Calculated properties

When monoclinic La2MnO5 [P21/c, monoclinic] is calculated with r2SCAN+U shifted to the HSE06 gap, the n(589 nm) at 4° from the a axis is 2.41, the refractive index along the b axis at 589 nm is 2.46 and the index of refraction at 589 nm almost perpendicular to the ab-plane is 2.48.
We ran r2SCAN+rVV10 shifted to the HSE06 gap on monoclinic C14H15BrN2O2 [C2, monoclinic] and found that its refractive index along the b axis at 589 nm is 1.71, its n(589 nm) at 11° from the a axis is 1.74 and its index of refraction at 589 nm for light polarized 27° from the c-axis is 1.96.
When MgVSiO5 [P1] is calculated with r2SCAN+U shifted to the HSE06 gap, the refractive index n for 589 nm light polarised nearly perpendicular to (010) is 1.90, the n(589 nm) at 8° from the a axis is 1.92 and the index of refraction at 589 nm for light polarized 8° from the c-axis is 2.11.
We ran r2SCAN shifted to the HSE06 gap on Pb3GeO5 [P21] and found that its index of refraction at 589 nm for light polarized 27° from the c-axis is 2.26, its refractive index along the b axis at 589 nm is 2.33 and its n(589 nm) at 30° from the a axis is 2.34.
When triclinic HgAlCl4 [P-1, triclinic] is calculated with r2SCAN+rVV10 shifted to the HSE06 gap, the n (λ = 589 nm, E at 24° to b) is 1.82, the n(589 nm) at 33° from the a axis is 1.85 and the index of refraction at 589 nm for light polarized 40° from the c-axis is 2.09.
When GeSiO4 [P3121] is calculated with r2SCAN shifted to the HSE06 gap, the index of refraction at 589 nm for light polarized perpendicular to the c-axis is 1.60 and the refractive index n_c at 589 nm is 1.61.
We ran r2SCAN+rVV10 shifted to the HSE06 gap on C6H7BrN2O2 [Fdd2] and found that its refractive index along the a axis at 589 nm is 1.80, its refractive index along the b axis at 589 nm is 1.94 and its refractive index n_c at 589 nm is 1.90.
When rhombohedral Li2CdNiF6 [R3, rhombohedral] is calculated with r2SCAN+U shifted to the HSE06 gap, the index of refraction at 589 nm for light polarized perpendicular to the c-axis is 1.52 and the refractive index n_c at 589 nm is 1.51.
When CsRbCdGe [Amm2] is calculated with r2SCAN shifted to the HSE06 gap, the refractive index along the a axis at 589 nm is 4.01, the refractive index along the b axis at 589 nm is 2.75 and the refractive index n_c at 589 nm is 3.71.
When rhombohedral ordered RaTe0.5S0.5 [R-3m, rhombohedral] is calculated with r2SCAN+rVV10 shifted to the HSE06 gap, the index of refraction at 589 nm for light polarized perpendicular to the c-axis is 2.35 and the refractive index n_c at 589 nm is 2.36.
When monoclinic Li2U4W4O25 [C2/c, monoclinic] is calculated with r2SCAN shifted to the HSE06 gap, the index of refraction at 589 nm for light polarized 14° from the c-axis is 2.10, the n(589 nm) at 23° from the a axis is 2.13 and the refractive index along the b axis at 589 nm is 2.17.
We ran r2SCAN+rVV10 shifted to the HSE06 gap on rhombohedral K3Dy3PaS8 [R-3m, rhombohedral] and found that its index of refraction at 589 nm for light polarized perpendicular to the c-axis is 2.31 and its refractive index n_c at 589 nm is 2.07.